Computed values

Crystal; Symmetry; System; measured; Functional; Remark; Result
CrVS4; P-6m2; -1.5% biaxial strain in the (0001) plane; -; r2SCAN+rVV10; -; "average DOS within approximately ±0.2 eV of the Fermi level 0.139 states/eV per atom; spin polarisation near the Fermi level -32.19 %; maximum atom-resolved spin moment 0.903 μB"
AsTe; Fm-3m; +1% biaxial strain in the (111) plane; -; LDA; doubtful; "average DOS within approximately ±0.2 eV of the Fermi level 0.533 states/eV per atom; mean Fermi speed 14.77 10⁵ m/s"
monoclinic CoPd3GeSi3; Pm, monoclinic; external pressure of 8 GPa; -; GGA-PBEsol; -; average DOS within approximately ±0.2 eV of the Fermi level 0.285 states/eV per atom
B2 ZrPd; -; -; -; GGA-PBEsol; -; "average DOS within approximately ±0.2 eV of the Fermi level 1.147 states/eV per atom; mean Fermi speed 4.982 10⁵ m/s"
trigonal LiCuO2; P3m1, trigonal; -; -; revPBE; -; "average DOS within approximately ±0.2 eV of the Fermi level 1.059 states/eV per atom; mean Fermi speed 1.270 10⁵ m/s"
LaTiO3; P3m1; on the lattice of LaLuO3; unstrained LaTiO3 (Pnma): ordered moment 0.45 μB (for Ti, 10 K, G-type antiferromagnet, powder neutron diffraction); GGA-PBE; -; "average DOS within approximately ±0.2 eV of the Fermi level 0.713 states/eV per atom; spin polarisation near the Fermi level 97.97 %; maximum atom-resolved spin moment 0.939 μB"
cubic RuSi2; Fm-3m, cubic; keeping the CoSi2 lattice; -; PBEsol+SOC; -; "average DOS within approximately ±0.2 eV of the Fermi level 0.578 states/eV per atom; mean Fermi speed 6.536 10⁵ m/s"
hexagonal Ge3Sn; P63mc, hexagonal; -; -; GGA-PBE; doubtful; average DOS within approximately ±0.2 eV of the Fermi level 0.051 states/eV per atom
Ge2WCrTe6; -; sheet, +2.4% biaxial strain in its plane; -; PW91; -; "average DOS within approximately ±0.2 eV of the Fermi level 0.806 states/eV per atom; spin polarisation near the Fermi level -8.49 %; maximum atom-resolved spin moment 2.972 μB"
trigonal ReMoSSe3; P3m1, trigonal; -; -; LDA; -; average DOS within approximately ±0.2 eV of the Fermi level 0.460 states/eV per atom
rhombohedral Fe3Rh; R-3m, rhombohedral; -; -; r²SCAN; -; "average DOS within approximately ±0.2 eV of the Fermi level 0.407 states/eV per atom; mean Fermi speed 5.498 10⁵ m/s; spin polarisation near the Fermi level -34.38 %; maximum atom-resolved spin moment 2.848 μB"
cubic Mo; Fm-3m, cubic; -; -; LDA; -; "average DOS within approximately ±0.2 eV of the Fermi level 1.193 states/eV per atom; mean Fermi speed 5.843 10⁵ m/s"